Simulation summary

With r2SCAN+rVV10, we obtain for Sr-doped polar orthorhombic ZrO2 (Pca2₁) with Sr on 3.12% of cation sites and charge-compensating vacancies on 1.56% of O sites ((001)-oriented film at -3% biaxial strain, single Zr31SrO63 special quasirandom structure) an effective coordination of Sr atoms of 6.2, a mean bond distance of Sr to its bonded neighbours of 2.425 angstrom, an effective coordination of Zr atoms of 6.7, a mean bond distance of Zr to its bonded neighbours of 2.120 angstrom, an effective coordination of O atoms of 3.4 and a mean bond distance of O to its bonded neighbours of 2.120 angstrom.
Calculations on strontium-doped tetragonal Hf0.5Zr0.5O2 (space group P42/nmc) with Sr on 3.12% of its cation sites and compensating vacancies on 1.56% of its O sites (-2% biaxial strain relative to the polar phase's (111) plane, lowest-energy orientation for this phase, one Zr16Hf15SrO63 SQS cell) with r2SCAN+rVV10 (remark: the tetragonal cell is distorted, and is tetragonal only on average) yield an effective coordination of Sr atoms of 6.8, a mean bond distance of Sr to its bonded neighbours of 2.443 angstrom, an effective coordination of Hf atoms of 6.7, a mean bond distance of Hf to its bonded neighbours of 2.124 angstrom, an effective coordination of Zr atoms of 6.6 and a mean bond distance of Zr to its bonded neighbours of 2.142 angstrom.
Calculations on perovskite SrTiO3 with 1 Ba for Sr in 4 formula units ((111) film at 0% biaxial strain, space group Pm) with r2SCAN+rVV10 (remark: not checked against measurements; for one orientation of the dopants) yield a Sr-site ECoN of 11.9, a maximum Sr displacement from the ideal position of 0.08 angstrom, an average Ti–ligand bond length of 1.952 angstrom, a minimum bond length around Ti of 1.896 angstrom, a Ti-site ECoN of 5.8 and a maximum Ti displacement from the ideal position of 0.11 angstrom.
With r2SCAN+rVV10, we obtain for Sr-doped polar orthorhombic HfO2 (Pca2₁) with Sr on 3.12% of cation sites and charge-compensating vacancies on 1.56% of O sites ((001)-oriented film at +1% biaxial strain, single Hf31SrO63 special quasirandom structure) an effective coordination of Sr atoms of 6.3, a mean bond distance of Sr to its bonded neighbours of 2.444 angstrom, an effective coordination of Hf atoms of 6.6, a mean bond distance of Hf to its bonded neighbours of 2.135 angstrom, an effective coordination of O atoms of 3.3 and a mean bond distance of O to its bonded neighbours of 2.136 angstrom.